Computed values

Formula, System, Theory, Remark, Result
amorphous HfO2 with 6.7×10¹⁴ OH/cm², "reaction [C5H7O2]* + Hf(MeCp)2Me(OMe) → Me* + [C5H7O2]Hf(MeCp)2(OMe)* (Hf(MeCp)2Me(OMe) = methoxo(methyl)bis(methylcyclopentadienyl)hafnium) at a full inhibitor layer of acetylacetone (enol) (bound by Hacac + OH* → C5H7O2* + H2O; 3.3 per nm²), supercell area 1.19 nm², p_gas = 10 Pa", transition-state theory on optB88-vdW//r2SCAN+rVV10, "not checked against measurements; a product has no bond to the surface, and might desorb; an unconfirmed saddle; one patch of a glass that a learned potential made; with estimated vibrations", log10 of the reverse rate constant in s⁻¹ at 250 °C 0.0
bare Rh(111) surface, "C atom (in CO; bonded to O, and to 3 Rh of the surface) of the adsorbed product of the step Ru(dmbd)(CO)3 → Ru(dmbd)(CO)2* + CO* (dmbd = 2,3-dimethylbutadiene), surface coverage 1.01 nm⁻²", RPBE ΔSCF on r2SCAN+rVV10 geometries, "its lab check passed, but had no case like this; the product may have lower forms", "C 1s binding energy (referenced to the Fermi level, calibrated to one measured line) 285.22 eV"